DFT results

According to harmonic transition-state theory on r²SCAN+rVV10//rev-vdW-DF2, scission of a ring bond in cyclo[CCCH(O)CHCHCH]*, yielding CHCHCHCCCHO*, on Ru(10-11) (remark: the same calculation in rev-vdW-DF2 missed its lab check on barriers) has a log10 k_f(200 °C) in s⁻¹ of 6.8, a log10 k_f(300 °C) in s⁻¹ of 8.0, a log10 k_f(400 °C) in s⁻¹ of 8.8 and a decadic logarithm of the backward rate coefficient in s⁻¹ at 300 °C of -0.4.

At the harmonic transition-state theory on r²SCAN+rVV10//rev-vdW-DF2 level, Mo(acac)2(ad) → Mo(acac)(ad) + acac(ad) on the (110) face of molybdenum (acac: acetylacetonate) (remark: the same calculation in rev-vdW-DF2 missed its lab check on barriers; only an estimate, as no saddle converged) shows a log10 k_f(200 °C) in s⁻¹ of -8.2, a log10 k_f(300 °C) in s⁻¹ of -4.4, a log10 k_f(400 °C) in s⁻¹ of -1.7 and a log10 of the site-normalized backward rate constant in s⁻¹ at unit coverages, 300 °C of -0.9.

According to harmonic transition-state theory on optB88-vdW//rev-vdW-DF2, *CH3C(O)O → *CH2C(O)O + *H over Rh(211) (remark: the same calculation in rev-vdW-DF2 missed its lab check on barriers) has a log10 k_f(200 °C) in s⁻¹ of 1.0, a log10 k_f(300 °C) in s⁻¹ of 2.9, a log10 k_f(400 °C) in s⁻¹ of 4.2 and a log10 of the site-normalized backward rate constant in s⁻¹ at unit coverages, 300 °C of 6.1.

According to harmonic transition-state theory on optB88-vdW//rev-vdW-DF2, AlCl* dissociation to Al* and Cl* on the Ir(111) surface (remark: the same calculation in rev-vdW-DF2 missed its lab check on barriers) has a log10 k_f(200 °C) in s⁻¹ of -1.5, a log10 k_f(300 °C) in s⁻¹ of 0.9, a log10 k_f(400 °C) in s⁻¹ of 2.6, a log10 of the site-normalized backward rate constant in s⁻¹ at unit coverages, 300 °C of 11.1 and a common logarithm of the reaction probability per molecule striking the surface from the gas at 300 °C of 0.0.